Calculated properties

When K2PdI2Br4 [Imm2] is calculated with HSE06 with spin-orbit coupling, the Eg (HSE06+SOC) is 0.47 eV, the spin splitting at the top of the valence band with the HSE06 hybrid functional is 9 meV, the HSE06 valence-band-edge Rashba constant is 0.12 eV Å, the HSE06 share of the spin texture along one axis near the VBM is 73 %, the HSE06 overall share of valence-band-edge spins along a single axis is 70 % and the conduction-band-edge spin splitting calculated with HSE06 is 3 meV. We ran HSE06 with spin-orbit coupling on HfIBr2 [Amm2] and found that its Eg (HSE06+SOC) is 0.83 eV, its spin splitting at the top of the valence band with the HSE06 hybrid functional is 0.000 meV, its HSE06 valence-band-edge Rashba constant is 0.22 eV Å, its HSE06 share of the spin texture along one axis near the VBM is 100 %, its HSE06 overall share of valence-band-edge spins along a single axis is 100 % and its conduction-band-edge spin splitting calculated with HSE06 is 16 meV.